{"formula": "MgAu2Ga", "sg": "P63/mmc, no. 194", "case": "crystal structure from r2SCAN", "xc": "PBEsol + Boltzmann transport with a constant mean free path", "remark": "the same calculation in r2SCAN missed its lab check; so anisotropic that a polycrystal's value can lie far from the mean", "apparent carrier density from the size of the mean Hall coefficient at 295 K [×10²² cm⁻³]": 2.32, "Hall mobility at 295 K per nm of mean free path [cm²/(V s)]": 1.92}
{"formula": "CuAuSn", "sg": "I4/mmm, no. 139", "case": "crystal structure from r2SCAN", "xc": "r2SCAN+SOC + Boltzmann transport with a constant mean free path", "remark": "the same calculation in r2SCAN missed its lab check", "apparent carrier density from the size of the mean Hall coefficient at 295 K [×10²² cm⁻³]": 11.3, "Hall mobility at 295 K per nm of mean free path [cm²/(V s)]": 0.495}
{"formula": "Zr5Sn3N", "sg": "P63/mcm, no. 193", "case": "crystal structure from r2SCAN", "xc": "r2SCAN + Boltzmann transport with a constant mean free path", "remark": "this method missed its lab check", "apparent carrier density from the size of the mean Hall coefficient at 295 K [×10²² cm⁻³]": 0.933, "Hall mobility at 295 K per nm of mean free path [cm²/(V s)]": 2.61}
{"formula": "ScPt2Si", "sg": "Cmcm, no. 63", "case": "r²SCAN meta-GGA geometry, axes labelled b, c, a from longest to shortest", "xc": "LAK + Boltzmann transport with a constant mean free path", "remark": "the same calculation in r2SCAN missed its lab check; so anisotropic that a polycrystal's value can lie far from the mean", "apparent carrier density from the size of the mean Hall coefficient at 295 K [×10²² cm⁻³]": 10.1, "Hall mobility at 295 K per nm of mean free path [cm²/(V s)]": 0.277}
{"formula": "SrCa2In2Ge", "sg": "Cmcm, no. 63", "case": "r2SCAN-relaxed structure, a < b < c", "xc": "r2SCAN+SOC + Boltzmann transport with a constant mean free path", "remark": "the same calculation in r2SCAN missed its lab check; so anisotropic that a polycrystal's value can lie far from the mean", "apparent carrier density from the size of the mean Hall coefficient at 295 K [×10²² cm⁻³]": 0.420, "Hall mobility at 295 K per nm of mean free path [cm²/(V s)]": 4.34}
{"formula": "MgAg2In", "sg": "Fm-3m", "case": "r2SCAN structure", "xc": "HSE06 + Boltzmann transport with a constant mean free path", "remark": "the same calculation in r2SCAN missed its lab check; the lattice has imaginary phonons at 295 K in one or more functionals", "apparent carrier density from the size of the mean Hall coefficient at 295 K [×10²² cm⁻³]": 2.62, "Hall mobility at 295 K per nm of mean free path [cm²/(V s)]": 1.96}
{"formula": "RhSi", "sg": "P21/c, no. 14", "case": "r2SCAN-relaxed structure, a < b < c", "xc": "LAK + Boltzmann transport with a constant mean free path", "remark": "the same calculation in r2SCAN missed its lab check", "apparent carrier density from the size of the mean Hall coefficient at 295 K [×10²² cm⁻³]": 0.683, "Hall mobility at 295 K per nm of mean free path [cm²/(V s)]": 0.914}
{"formula": "Zr5Pb3Te", "sg": "P63/mcm", "case": "r2SCAN structure", "xc": "PBEsol + Boltzmann transport with a constant mean free path", "remark": "the same calculation in r2SCAN missed its lab check", "apparent carrier density from the size of the mean Hall coefficient at 295 K [×10²² cm⁻³]": 1.68, "Hall mobility at 295 K per nm of mean free path [cm²/(V s)]": 0.934}
{"formula": "Y6Pt13Al4", "sg": "Im-3m", "case": "r2SCAN structure", "xc": "LAK + Boltzmann transport with a constant mean free path", "remark": "the same calculation in r2SCAN missed its lab check", "apparent carrier density from the size of the mean Hall coefficient at 295 K [×10²² cm⁻³]": 1.40, "Hall mobility at 295 K per nm of mean free path [cm²/(V s)]": 1.53}
{"formula": "Li8Pb3", "sg": "R-3m, no. 166", "case": "crystal structure from r2SCAN", "xc": "r2SCAN+SOC + Boltzmann transport with a constant mean free path", "remark": "the same calculation in r2SCAN missed its lab check; so anisotropic that a polycrystal's value can lie far from the mean", "apparent carrier density from the size of the mean Hall coefficient at 295 K [×10²² cm⁻³]": 5.89, "Hall mobility at 295 K per nm of mean free path [cm²/(V s)]": 0.420}
{"formula": "Ni3Sn4", "sg": "C2/m, no. 12", "case": "r²SCAN geometry, b < c < a setting", "xc": "PBEsol + Boltzmann transport with a constant mean free path", "remark": "the same calculation in r2SCAN missed its lab check; so anisotropic that a polycrystal's value can lie far from the mean", "apparent carrier density from the size of the mean Hall coefficient at 295 K [×10²² cm⁻³]": 1.92, "Hall mobility at 295 K per nm of mean free path [cm²/(V s)]": 2.32}
{"formula": "ZrCuSiAs", "sg": "P4/nmm, no. 129", "case": "crystal structure from r2SCAN", "xc": "PBEsol + Boltzmann transport with a constant mean free path", "remark": "the same calculation in r2SCAN missed its lab check; so anisotropic that a polycrystal's value can lie far from the mean", "apparent carrier density from the size of the mean Hall coefficient at 295 K [×10²² cm⁻³]": 0.898, "Hall mobility at 295 K per nm of mean free path [cm²/(V s)]": 2.30}
{"formula": "LiPt2", "sg": "Fd-3m, no. 227", "case": "crystal structure from r2SCAN", "xc": "r2SCAN+SOC + Boltzmann transport with a constant mean free path", "remark": "the same calculation in r2SCAN missed its lab check", "apparent carrier density from the size of the mean Hall coefficient at 295 K [×10²² cm⁻³]": 3.73, "Hall mobility at 295 K per nm of mean free path [cm²/(V s)]": 1.26}
{"formula": "full-Heusler Au2ScAl", "case": "crystal structure from r2SCAN", "xc": "HSE06 + Boltzmann transport with a constant mean free path", "remark": "the same calculation in r2SCAN missed its lab check", "apparent carrier density from the size of the mean Hall coefficient at 295 K [×10²² cm⁻³]": 4.25, "Hall mobility at 295 K per nm of mean free path [cm²/(V s)]": 1.37}
{"formula": "Hf2Pd", "sg": "I4/mmm, no. 139", "case": "crystal structure from r2SCAN", "xc": "PBEsol + Boltzmann transport with a constant mean free path", "remark": "the same calculation in r2SCAN missed its lab check", "apparent carrier density from the size of the mean Hall coefficient at 295 K [×10²² cm⁻³]": 4.80, "Hall mobility at 295 K per nm of mean free path [cm²/(V s)]": 1.07}
{"formula": "LiIrIn2", "sg": "Fm-3m, no. 225", "case": "crystal structure from r2SCAN", "xc": "HSE06 + Boltzmann transport with a constant mean free path", "remark": "the same calculation in r2SCAN missed its lab check", "apparent carrier density from the size of the mean Hall coefficient at 295 K [×10²² cm⁻³]": 8.40, "Hall mobility at 295 K per nm of mean free path [cm²/(V s)]": 0.765}
{"formula": "spinel CuRh2S4", "sg": "Fd-3m, no. 227", "case": "crystal structure from r2SCAN", "xc": "HSE06 + Boltzmann transport with a constant mean free path", "remark": "the same calculation in r2SCAN missed its lab check; the mean Hall coefficient's sign depends on the scattering that is assumed", "apparent carrier density from the size of the mean Hall coefficient at 295 K [×10²² cm⁻³]": 2.03, "Hall mobility at 295 K per nm of mean free path [cm²/(V s)]": 1.27}
{"formula": "Li4Ba3Sn8", "sg": "C2/m", "case": "r2SCAN structure, axes b < c < a", "xc": "r2SCAN+SOC + Boltzmann transport with a constant mean free path", "remark": "the same calculation in r2SCAN missed its lab check; so anisotropic that a polycrystal's value can lie far from the mean", "apparent carrier density from the size of the mean Hall coefficient at 295 K [×10²² cm⁻³]": 0.176, "Hall mobility at 295 K per nm of mean free path [cm²/(V s)]": 4.12}
{"formula": "TiPdGe", "sg": "Pnma, no. 62", "case": "r2SCAN-relaxed structure, b < a < c", "xc": "r2SCAN + Boltzmann transport with a constant mean free path", "remark": "this method missed its lab check; its Fermi surface is small, so slight doping could change this greatly; the bands' parts of the mean Hall coefficient nearly cancel, so unequal scattering could change even its sign", "apparent carrier density from the size of the mean Hall coefficient at 295 K [×10²² cm⁻³]": 0.142, "Hall mobility at 295 K per nm of mean free path [cm²/(V s)]": 2.78}
{"formula": "ZrBi", "sg": "Cmcm, no. 63", "case": "r2SCAN-relaxed structure, a < b < c", "xc": "HSE06 + Boltzmann transport with a constant mean free path", "remark": "the same calculation in r2SCAN missed its lab check", "apparent carrier density from the size of the mean Hall coefficient at 295 K [×10²² cm⁻³]": 1.17, "Hall mobility at 295 K per nm of mean free path [cm²/(V s)]": 1.71}
{"formula": "AlB2-type HfB2", "sg": "P6/mmm", "case": "r2SCAN structure", "xc": "r2SCAN + Boltzmann transport with a constant mean free path", "remark": "this method missed its lab check", "apparent carrier density from the size of the mean Hall coefficient at 295 K [×10²² cm⁻³]": 0.425, "Hall mobility at 295 K per nm of mean free path [cm²/(V s)]": 6.74}
{"formula": "tetragonal Ni12P5", "case": "crystal structure from r2SCAN", "xc": "LAK + Boltzmann transport with a constant mean free path", "remark": "the same calculation in r2SCAN missed its lab check", "apparent carrier density from the size of the mean Hall coefficient at 295 K [×10²² cm⁻³]": 13.6, "Hall mobility at 295 K per nm of mean free path [cm²/(V s)]": 0.299}
{"formula": "MnP-type PdSi", "sg": "Pnma", "case": "r2SCAN structure, axes b < a < c", "xc": "r2SCAN+SOC + Boltzmann transport with a constant mean free path", "remark": "the same calculation in r2SCAN missed its lab check", "apparent carrier density from the size of the mean Hall coefficient at 295 K [×10²² cm⁻³]": 6.60, "Hall mobility at 295 K per nm of mean free path [cm²/(V s)]": 0.683}
{"formula": "D023-ZrGa3", "case": "crystal structure from r2SCAN", "xc": "LAK + Boltzmann transport with a constant mean free path", "remark": "the same calculation in r2SCAN missed its lab check; so anisotropic that a polycrystal's value can lie far from the mean", "apparent carrier density from the size of the mean Hall coefficient at 295 K [×10²² cm⁻³]": 8.57, "Hall mobility at 295 K per nm of mean free path [cm²/(V s)]": 0.389}